Computed values

DFT (r2SCAN) gives an O atom (bonded to 3 In; 2.96 Å from the defect) at an O vacancy holding one H (charge -1; as H on metal; the missing O was bonded to 1 In and 2 Zn; nearest metals In at 1.7 Å, Zn at 1.8 Å, Zn at 1.9 Å, Zn at 2.5 Å and Zn at 3.2 Å) in InGaZnO₄ in a low-density amorphous state at 5.24 g/cm³ (remark: not checked against measurements; a learned potential made the glass; metals trap two of the electrons, and in HSE06 such forms are almost never as stable as charge +1; without the cell's charged background, about 0.2 eV higher per unit of positive charge; with the core hole its sign may differ) an initial-state chemical shift of the O 1s binding energy from its mean in the defect-free film of -0.41 eV and an O 1s binding energy shift in the initial-state approximation, relative to the same atom without the defect of -0.03 eV.
DFT (r2SCAN) predicts that an O atom (bonded to 1 In and 3 Zn; 3.42 Å from the defect) at an O vacancy holding one H (charge +1; as H on metal; the missing O was bonded to 1 In, 1 Ga and 2 Zn; nearest metals In at 2.0 Å, Zn at 2.3 Å, Zn at 2.4 Å, Ga at 2.7 Å and Zn at 3.5 Å) in amorphous In-Ga-Zn oxide (In:Ga:Zn = 1:1:2) (remark: not checked against measurements; a learned potential made the glass; includes a lasting rearrangement of the glass; without the cell's charged background, about 0.2 eV higher per unit of positive charge; with the core hole its sign may differ) has an initial-state chemical shift of the O 1s binding energy from its mean in the defect-free film of 0.16 eV and an O 1s binding energy shift in the initial-state approximation, relative to the same atom without the defect of 0.01 eV.